Simulation summary

Within r²SCAN and r²SCAN+rVV10, Cd2ZnSe3 (#44) is found to have a highest polar longitudinal frequency of 233 cm-1.